Computed values

clean Cu(100), C atom (in C5MoO5; bonded to O and Mo, and to Cu of the surface; one of 4 alike) of reacted Mo(CO)6 (split into C5MoO5 (on Cu) and CO (on Cu)), 0.99 nm⁻² coverage by r2SCAN+rVV10 (remark: other products may be lower) => d(C–O) 1.16 Å, d(C–Mo) 2.06 Å, C–Cu bond length to the surface 2.25 Å, z coordinate relative to the highest non-hydrogen atom of the slab without adsorbate 2.3 Å
amorphous oxide with a metal composition of In:Ga:Zn = 5:1:6, Ga atom (bonded to 4 O; 3.55 Å from the defect) at an O vacancy with one H 2.6 Å away (charge -1; as H on metal; the missing O was bonded to 2 In and 2 Zn; the metals nearest to the vacant site are In at 1.6 Å, In at 1.9 Å, Zn at 2.6 Å, Zn at 2.7 Å and Zn at 2.9 Å) by DFT-r2SCAN (remark: not checked against measurements; a learned potential made the glass; it may ionize in a larger cell; metals trap two of the electrons, and in HSE06 such forms are almost never as stable as charge +1; without the cell's charged background, about 0.2 eV higher per unit of positive charge; with the core hole its sign may differ) => Ga 1s binding energy shift in the initial-state approximation, relative to the Ga mean in the pristine film -0.71 eV, initial-state Ga 1s core-level binding energy shift relative to the same atom in the defect-free structure -0.07 eV
zinc-blende CdTe (F-43m), As on Te's site next to In on Cd's site, charge 0, atom: In with 1 As at 2.59 Å and 3 Te at 2.87 Å, part of the defect by PBEsol ΔSCF on r2SCAN geometries (remark: such values missed their lab check, which had only other elements) => In 3d XPS chemical shift vs. In on the Cd site (q = +1) -0.52 eV
gas-phase reaction MoOCl4 + C6H5OH → Mo(OC6H5)(OH)Cl4, second reactant: a molecular model of a phenolic hydroxyl; surface modeled: an oxidised carbon mask, or a resist by ωB97X-D3(BJ) => ΔZPE of reaction 1.9 kJ/mol
(001)-oriented SrTiO3/SrZrO3 perovskite superlattice, period of 2 and 2 cation planes, no applied stress, Pmc21, pseudocubic lattice vectors with a ≤ b by r2SCAN+rVV10 (remark: not checked against measurements; the cell is polar, so this may be a frozen ferroelectric's response; omits the quantum motion that keeps real SrTiO3 non-polar) => ionic contribution to the polarization based on formal charges 13.0 μC/cm²
SiI2CH3_ads → CH3_ads + SiI2_ads on ScSi(010) (Sc/Si-term., c < a < b) by harmonic transition-state theory on r2SCAN+rVV10//rev-vdW-DF2 (remark: the same calculation in rev-vdW-DF2 missed its lab check on barriers; only an estimate, as no saddle converged; a reactant or product has no intact minimum; further bonds break past the saddle) => log10 kf(200 °C) in s⁻¹ 8.5, log10 kf(300 °C) in s⁻¹ 9.3, log10 kf(400 °C) in s⁻¹ 9.8
N dangling bond backed by two Si, with the N replaced by Se, near the interface of Si3N4 on polar GaN, 2.5 Å into amorphous Si3N4 from interface 2 (N face, (000-1), of GaN) by TASK (remark: one site in one model; shallow levels aren't counted) => stable charge state q at EF = EV (GaN) 2 e, q (EF at GaN CBM) 0.00 e
heavily Y-doped ZnO (P6₃mc) at a doping level of 5.9×10²⁰ cm⁻³ (1.39% of Zn replaced), periodically repeated neutral dopants, lattice constants fixed at the undoped r2SCAN values, no SOC by TASK on r2SCAN geometries (remark: the same calculation in HSE06 missed its lab check) => shift of the absorption onset to higher energy on filling the rigid bands of the undoped host with as many electrons 0.882 eV, optical mass for the same number of electrons added to the frozen bands of the undoped host 0.398 m₀, bare plasma frequency ωp of the pristine host under rigid-band n-type doping to the same carrier density 1.43 eV